| crystal | case | functional | remark | result |
|---|---|---|---|---|
| interstitial F in amorphous Ga-Zn oxide (Ga:Zn = 2:1) | mean over sites, Fermi level at the conduction band minimum, against ½F2 | r2SCAN | a learned potential made the glass; not checked against measurements | formation energy (charge -1) -3.55 eV |
| Ag(111) surface carrying 20.8 adsorbed hydrogen atoms per nm², with no termination before adsorption | reaction 1/2 H2(g) → H(surface), cell area 0.86 nm² | r2SCAN+rVV10 | this method missed its lab check; a rebuilt layer, which a real surface needn't reach | mean reaction energy (from zero up to this coverage) 0.28 eV; mean reaction energy (from 13.9 per nm² up to this coverage) 0.50 eV |
| H_i near the a-HfO$_{2}$/a-Al$_{2}$O$_{3}$ interface | depth of 5.8 Å in amorphous HfO$_{2}$ from interface 1, 1 O neighbor(s) in charge state +1, 3 Hf neighbor(s) in charge state -1 | HSE06 | one site in one model; its depth differs with its charge; this method missed its lab check | transition level above valence band of amorphous HfO2 (+1/-1) 4.15 eV; transition level below conduction band of amorphous HfO2 (+1/-1) 1.40 eV; transition level above valence band of amorphous Al2O3 (+1/-1) 4.33 eV; transition level below conduction band of amorphous Al2O3 (+1/-1) 1.11 eV |
| amorphous oxide with a metal composition of In:Ga:Zn = 3:2:1 | O atom (bonded to 3 In; 2.31 Å from the defect) at interstitial H (charge -1; as a hydroxyl; nearest metals Ga at 2.6 Å, In at 2.7 Å, In at 2.8 Å, In at 3.0 Å and In at 3.4 Å) | r2SCAN | such values missed their lab check; a learned potential made the glass; it may ionize in a larger cell; metals trap two of the electrons, and in HSE06 such forms are almost never as stable as charge +1 | quadrupole coupling C_Q of ¹⁷O 4.41 MHz; field-gradient asymmetry η 0.38 |